1. SnGeBi4S8 (space group C2/m): rev-vdW-DF2 formation energy -0.46 eV per atom